First-principles data

HfVS2Te2, atomically thin sheet
functional: GGA-PBEsol
work function: 5.03 eV

Ni4Cu3Al(100) (space group I4/mmm, no. 139), thickness t = 5.4 Å
functional: GGA-PBEsol
work function: 4.95 eV

CaNi4Sn6(100) (space group I-42m, no. 121), thickness t = 10.1 Å
functional: SOGGA
work function: 4.23 eV

ScPt2In (space group P4/mmm), (110) surface, 17.0 Å film
functional: GGA-PBEsol
work function: 4.30 eV

Zr2GaC (space group R-3m), (11-20) surface, 8.2 Å film
functional: GGA-PBEsol
work function: 3.16 eV

MgLaAu2Zn2(11-20) (space group P-3m1, no. 164), thickness t = 8.9 Å
functional: vdW-DF3-opt1
work function: 4.04 eV

RhCo5Ni2(100) (space group Pmmn, no. 59), thickness t = 8.1 Å
functional: HSE
work function: 4.46 eV

RuNi2Cu(11-20) (space group R3m, no. 160), thickness t = 6.4 Å
functional: GGA-PBEsol
work function: 4.64 eV

Ti3Te2 (space group I4/mmm, no. 139), atomically thin sheet, layer count 1
functional: r2SCAN+rVV10
work function: 4.19 eV

In2Sn7(0001) (space group P-31m, no. 162), thickness t = 8.6 Å
functional: HSE
work function: 3.76 eV

Hf2VS6 (space group R-3), sheet, 2 layers
functional: r2SCAN+rVV10
work function: 6.33 eV

AuSn2Bi(11-20) (space group R3m, no. 160), thickness t = 6.4 Å
functional: WC
work function: 3.99 eV

HfNb6Mo2, slab cut parallel to the (001) plane, thickness ≈ 9 Å, indices referred to the ordered cell
functional: HSE
work function: 3.56 eV

CoPdNi2(11-20) (space group P3m1, no. 156), thickness t = 7.7 Å
functional: HSE
remark: doubtful: the run may have ended in a false, metastable or unconverged electronic or spin state
work function: 4.33 eV

Nb3W4Mo(110) (space group P4mm, no. 99), thickness t = 9.0 Å
functional: r2SCAN+D3(BJ)-ATM+SOC
work function: 4.63 eV

Zr2NiP2(10-10) (space group P63/mmc, no. 194), thickness t = 6.5 Å
functional: r2SCAN+SOC
work function: 3.84 eV

Ti5Ge(100) (space group Cmmm, no. 65), thickness t = 7.8 Å
functional: r2SCAN+SOC
work function: 3.88 eV

IrCu3(10-10) (space group P63/mmc, no. 194), thickness t = 13.4 Å
functional: TASK
work function: 4.78 eV

BaMg5Pt2(010) (space group Immm, no. 71), thickness t = 12.2 Å
functional: DFT-LDA
work function: 3.30 eV

CaNi2Cu4(101) (space group I4/mmm, no. 139), thickness t = 11.3 Å
functional: GGA-PBEsol
work function: 4.64 eV

CaRuSn, slab cut parallel to the (100) plane, ~9 Å thick, indexed on the ordered crystal's axes, outermost Ca replaced by Sr
functional: HSE
work function: 3.13 eV

RuRh2(001) (space group I4/mmm, no. 139), thickness t = 22.7 Å
functional: DFT-LDA
work function: 5.22 eV

RhZn, slab cut parallel to the (110) plane, around 10 angstroms thick, outermost rhodium swapped out for nickel
functional: DFT-LDA
work function: 4.51 eV

Fe4Ir(110) (space group I4/m, no. 87), thickness t = 13.7 Å
functional: HSE
work function: 3.70 eV

YGa3Al2(10-10) (space group P-3m1, no. 164), thickness t = 15.7 Å
functional: HSE12
work function: 4.13 eV

Y3CBi (space group P4/mbm), (101) surface, 7.9 Å film
functional: GGA-PBEsol
work function: 2.92 eV

Ti2MoFe(110) (space group P4/mmm, no. 123), thickness t = 6.4 Å
functional: optPBE-vdW
work function: 4.58 eV

Y4ScS4(110) (space group I4/m, no. 87), thickness t = 11.9 Å
functional: HSE
work function: 2.60 eV

ScGe2Sb3Te8 (space group Cm, no. 8), atomically thin sheet, 2L
functional: r²SCAN
remark: doubtful
work function: 4.52 eV

Rh2Ni3 (space group Immm), (001) surface, 12.8 Å film
functional: GGA-PBEsol
work function: 4.92 eV

Ag3O4 (space group P21/c), (010) surface, 13.8 Å film
functional: r²SCAN
work function: 6.21 eV

Y2Ni3Cu(10-10) (space group P63/mmc, no. 194), thickness t = 4.4 Å
functional: r²SCAN
work function: 3.20 eV